At the r2SCAN+rVV10 level, a single Cu adatom on Co(0001) with Zr in a quarter of its top layer (remark: this method missed its lab check on metal adatoms; the added element's arrangement is assumed) shows an adatom adsorption energy E_ads (gas-phase atom as zero, negative if bound) of -3.890 eV.
At the BEEF-vdW on rescaled rev-vdW-DF2 geometries level, atomic B on the Ru(0001) surface (1.7 B atoms/nm², most stable site) (remark: the same calculation in rev-vdW-DF2 missed its lab check on pure metals) shows an adsorption energy of B relative to gas-phase BH₃ − 3/2 H₂ (negative = exothermic) of -0.87 eV.
At the r2SCAN on HSE06 geometries level, Y on Si's site in diamond cubic Si [Fd-3m] (charge 0, spin 1/2, about C1 symmetry, nucleus: Si with 4 Si at 2.32 to 2.37 Å, 2.32 Å from the atom with the most spin) (remark: sensitive to the k-mesh; the isotropic part lacks core polarization) shows a ²⁹Si isotropic hf coupling (Axx + Ayy + Azz)/3 of -40.1 MHz and an anisotropic part b of the silicon-29 hyperfine interaction (where A∥ = a + 2b) of -2.62 MHz.
According to scalar-relativistic r2SCAN, a two-atom system of uncharged As and Lu in free space (lowest state found, E(AB) − E(A) − E(B)) (remark: not checked against measurements) has a potential energy of interaction with the atoms 0.8 Å apart of 472.7 eV, a potential energy of interaction with the atoms 0.9 Å apart of 289.1 eV, a potential energy of interaction with the atoms 1 Å apart of 181.5 eV, a potential energy of interaction with the atoms 1.1 Å apart of 114.9 eV, a potential energy of interaction with the atoms 1.2 Å apart of 73.33 eV and a potential energy of interaction with the atoms 1.3 Å apart of 47.07 eV.